Computed values

Within r2SCAN, LaIrPdGe2 (space group P4/nmm) is found to have a Bader volume averaged over La sites of 20.9 Å^3, a Bader volume averaged over Ir sites of 21.2 Å^3, a Bader volume averaged over Pd sites of 20.2 Å^3 and a Bader volume averaged over Ge sites of 16.3 Å^3. Within r²SCAN+rVV10, RbNa2YCl6 (space group R3) is found to have a Bader volume averaged over Rb sites of 28.2 Å^3, a Bader volume averaged over Na sites of 9.3 Å^3, a Bader volume averaged over Y sites of 14.2 Å^3 and a Bader volume averaged over Cl sites of 35.9 Å^3. Within r²SCAN+rVV10, Ti2F13 (space group P-1) is found to have a Bader volume averaged over Ti sites of 6.8 Å^3 and a Bader volume averaged over F sites of 14.4 Å^3. Ba2Mg3H10 (space group C2/m) was studied in r2SCAN, where its Bader volume averaged over Ba sites equals 25.8 Å^3, its Bader volume averaged over Mg sites equals 5.8 Å^3 and its Bader volume averaged over H sites equals 12.1 Å^3. Sc2ZrNiAu2Al3 (space group Amm2) was studied in r2SCAN, where its Bader volume averaged over Sc sites equals 11.1 Å^3, its Bader volume averaged over Zr sites equals 14.8 Å^3, its Bader volume averaged over Ni sites equals 26.6 Å^3, its Bader volume averaged over Au sites equals 31.1 Å^3 and its Bader volume averaged over Al sites equals 10.8 Å^3. LiHgSeI (space group Pmma) was studied in r²SCAN+rVV10, where its Bader volume averaged over Li sites equals 4.1 Å^3, its Bader volume averaged over Hg sites equals 26.7 Å^3, its Bader volume averaged over Se sites equals 37.6 Å^3 and its Bader volume averaged over I sites equals 51.7 Å^3. C13H22O4 (space group P-1) was studied in r²SCAN+rVV10, where its Bader volume averaged over C sites equals 7.5 Å^3, its Bader volume averaged over H sites equals 6.6 Å^3 and its Bader volume averaged over O sites equals 14.0 Å^3. Within r2SCAN, La4CuO7 (space group C2/m) is found to have a Bader volume averaged over La sites of 18.3 Å^3, a Bader volume averaged over Cu sites of 12.5 Å^3 and a Bader volume averaged over O sites of 13.8 Å^3. Ca2Rh2Cu (space group Immm) was studied in r2SCAN, where its Bader volume averaged over Ca sites equals 14.0 Å^3, its Bader volume averaged over Rh sites equals 25.9 Å^3 and its Bader volume averaged over Cu sites equals 19.3 Å^3. Sr2AlGe2 (space group C2/m) was studied in r2SCAN, where its Bader volume averaged over Sr sites equals 21.1 Å^3, its Bader volume averaged over Al sites equals 19.5 Å^3 and its Bader volume averaged over Ge sites equals 37.0 Å^3. TlZn(SO4)Cl (space group P2_1/c) was studied in r2SCAN, where its Bader volume averaged over Tl sites equals 30.7 Å^3, its Bader volume averaged over Zn sites equals 11.1 Å^3, its Bader volume averaged over S sites equals 3.5 Å^3, its Bader volume averaged over Cl sites equals 31.7 Å^3 and its Bader volume averaged over O sites equals 15.8 Å^3. Within r2SCAN, FrGaH3 (space group C2/m) is found to have a Bader volume averaged over Fr sites of 43.8 Å^3, a Bader volume averaged over Ga sites of 19.2 Å^3 and a Bader volume averaged over H sites of 13.6 Å^3. Ag2Br3Cl (space group Pm) was studied in r²SCAN+rVV10, where its Bader volume averaged over Ag sites equals 18.0 Å^3, its Bader volume averaged over Br sites equals 31.4 Å^3 and its Bader volume averaged over Cl sites equals 28.1 Å^3. Ba4Mg (space group I4/mmm) was studied in r2SCAN, where its Bader volume averaged over Ba sites equals 58.5 Å^3 and its Bader volume averaged over Mg sites equals 55.0 Å^3. Within r²SCAN+rVV10, Hg2InBr (space group Cmcm) is found to have a Bader volume averaged over Hg sites of 27.5 Å^3, a Bader volume averaged over In sites of 24.8 Å^3 and a Bader volume averaged over Br sites of 33.3 Å^3. Within r2SCAN, Ag2InS3 (space group Cc) is found to have a Bader volume averaged over Ag sites of 21.6 Å^3, a Bader volume averaged over In sites of 19.1 Å^3 and a Bader volume averaged over S sites of 27.1 Å^3.